Formula & Symmetry & System & Functional & Remark & Result \\
\hline
ZrSi$_{2}$O$_{6}$ & C2/c & (001) surface, film 10.2 angstroms in thickness & SCAN+rVV10 & - & ionisation energy 6.94 eV \\
ZrTiSn$_{2}$S$_{4}$Se$_{4}$ & P$\bar{1}$ & - & rev-vdW-DF2 & doubtful: it relaxed to a cell whose proportions differ from the given one's by over 8% & density of states within about 0.4 eV of the Fermi energy 0.354 states/eV per atom; ΔH$_{mix}$ relative to ZrSnS$_{2}$Se$_{2}$ (C2/m) and TiSnS$_{2}$Se$_{2}$ (C2/m) 2.910 meV atom⁻¹ \\
Ca$_{2}$ZrO$_{4}$ & Pbam & (100) surface, film 14.2 angstroms in thickness & r2SCAN+D3(BJ)-ATM & - & electron affinity χ 2.89 eV \\
Ti$_{6}$AuGa$_{5}$ & Immm & - & PET-MAD-S 1.6 (machine-learned potential) & without LO-TO splitting & highest-frequency Γ mode without LO–TO splitting 281 cm^-1 \\
MgY$_{2}$ & Cmcm & - & OFR2 & doubtful: it includes the strain energy of another functional's geometry & E$_{form}$ -0.08 eV atom⁻¹ \\
BaCa$_{2}$Au$_{2}$ & Cmc2$_{1}$ & neutral Au-site vacancy (V$_{Au}$) (7-fold site), 30 atoms per supercell, pure elements as reference & vdW-DF3-opt2 & doubtful: it includes the strain energy of another functional's geometry & defect formation energy 1.72 eV \\
ZrTi2N & Cmmm & Nb substituting for Ti, 1 in 18 & r2SCAN+D3(BJ)-ATM+SOC & doubtful: it includes the strain energy of another functional's geometry & substitution energy E$_{sub}$ 0.45 eV \\
W$_{3}$Cr & Fm$\bar{3}$m & (110) surface, film 6.5 angstroms in thickness & vdW-DF-cx & - & work function φ 4.71 eV \\